Simulation summary

| Crystal | Case | Method | Remark | Result |
|---|---|---|---|---|
| clean TiN(100) | reaction RuCpEt(CO)2 → Ru(C5H5)Et(CO)* + CO* (RuCpEt(CO)2 = dicarbonyl(cyclopentadienyl)(ethyl)ruthenium) at a full inhibitor layer of aniline (bound by aniline → C6H6N* + ½ H2; 4.5 per nm²), less one molecule per cell,, in-plane cell area 1.78 nm², pressure of the gas 10 Pa | transition-state theory on rev-vdW-DF2//r²SCAN+rVV10 | not checked against measurements; from a constrained structure, not a true saddle; with estimated vibrations | log10 of the surface reaction rate constant relative to the adsorbed state, k in s⁻¹, T = 250 °C -8.1 |
| bare W(110) | reaction MoCp2H2 → C10H11Mo* + H* (by C-H scission; MoCp2H2 = bis(cyclopentadienyl)dihydridomolybdenum) at a full inhibitor layer of acetylacetone (enol) (bound by Hacac → C5H7O2* + ½ H2; 2.7 per nm²), 1.48 nm² cell, gas at 10 Pa | transition-state theory on r²SCAN+rVV10 | not checked against measurements; the inhibitors move aside, over an unknown barrier; with estimated vibrations | log10 of the surface reaction rate constant relative to the adsorbed state, k in s⁻¹, T = 250 °C -10.1; base-10 logarithm of the reverse rate coefficient in s⁻¹ at 250 °C 6.6; log10 of the reactive uptake coefficient at 250 °C -22.7 |
| amorphous Si₃N₄ with 4.3 NH₂ and 4.3 NH per 100 Å² of surface | reaction [C7H5O2]* + MoO2Cl2 → Cl* + [C7H5O2]MoO2Cl at a full inhibitor layer of benzoic acid (bound by PhCOOH + NH2* → C7H5O2* + NH3; 4.3 per nm²), less one molecule per cell,, in-plane cell area 1.16 nm², pressure of the gas 10 Pa | transition-state theory on optB88-vdW//r²SCAN+rVV10 | not checked against measurements; an unconfirmed saddle; its edge-sharing tetrahedra may be unusually reactive; one patch of a glass that a learned potential made; the slab has a lower form; with estimated vibrations | log10 of the surface reaction rate constant relative to the adsorbed state, k in s⁻¹, T = 400 °C -2.4 |
| aminated monoclinic HfO2(001), with 3.8 bridging NH2 and 3.8 bridging OH per nm² | reaction Ru(EtCp)2 → Ru(EtCp)* + EtCp* (Ru(EtCp)2 = bis(ethylcyclopentadienyl)ruthenium), 1.06 nm² cell, gas at 10 Pa | transition-state theory on optB88-vdW//r²SCAN+rVV10 | r2SCAN+rVV10 missed its lab check on sticking probabilities; a lower path may exist; crowded by its periodic images; the slab has a lower form; with estimated vibrations | log10 of the surface reaction rate constant relative to the adsorbed state, k in s⁻¹, T = 250 °C -16.8 |
| a-Si₂N₂O surface with 1.7 NH₂ nm⁻², 3.4 OH nm⁻² and 3.4 NH nm⁻² | reaction N-H* + RuCp2 → N-Ru(C5H5)* + CpH (RuCp2 = bis(cyclopentadienyl)ruthenium), in-plane cell area 1.18 nm², pressure of the gas 10 Pa | transition-state theory on rev-vdW-DF2//r²SCAN+rVV10 | this method missed its lab check on sticking probabilities; its edge-sharing tetrahedra may be unusually reactive; one patch of a glass that a learned potential made; the slab has a lower form; with estimated vibrations | log10 of the surface reaction rate constant relative to the adsorbed state, k in s⁻¹, T = 250 °C -8.1 |
| amorphous SiO2 with 4.1 OH per nm² | reaction [C4H12NSi]* + RuCpEt(CO)2 → [C4H12NSi]Ru(C5H5)Et(CO)* + CO (RuCpEt(CO)2 = dicarbonyl(cyclopentadienyl)(ethyl)ruthenium) at a full inhibitor layer of bis(dimethylamino)dimethylsilane (bound by SiMe2(NMe2)2 + H* → SiC4H12N* + C2H7N; 2.1 per nm²), less one molecule per cell,, 1.45 nm² cell, gas at 10 Pa | transition-state theory on optB88-vdW//r²SCAN+rVV10 | not checked against measurements; an unconfirmed saddle; one patch of a glass that a learned potential made; the reference layer relaxed to a lower form; the slab has a lower form; with estimated vibrations | log10 of the surface reaction rate constant relative to the adsorbed state, k in s⁻¹, T = 250 °C -11.6 |
| Cu2O(100) with 5.6 bridging OH per nm² (a model of copper's native oxide) | reaction O-[C4H12NSi]* + HfCl4 → O-HfCl3* + [C4H12NSi]Cl at a full inhibitor layer of bis(dimethylamino)dimethylsilane (bound by SiMe2(NMe2)2 + H* → SiC4H12N* + C2H7N; 1.4 per nm²), less one molecule per cell,, 1.43 nm² cell, gas at 10 Pa | transition-state theory on r²SCAN+rVV10 | not checked against measurements; with estimated vibrations | log10 of the surface reaction rate constant relative to the adsorbed state, k in s⁻¹, T = 250 °C -6.2 |
| bare (111) face of copper | reaction Ru(dmpd)2 → C14H21Ru* + H* (by C-H scission; Ru(dmpd)2 = bis(2,4-dimethylpentadienyl)ruthenium) at a full inhibitor layer of aniline (bound by aniline → C6H6N* + ½ H2; 5.4 per nm²), in-plane cell area 1.48 nm², pressure of the gas 10 Pa | transition-state theory on rev-vdW-DF2//r²SCAN+rVV10 | not checked against measurements; a surface atom is drawn up, over an unknown barrier; from a constrained structure, not a true saddle; with estimated vibrations | log10 of the surface reaction rate constant relative to the adsorbed state, k in s⁻¹, T = 250 °C -18.0 |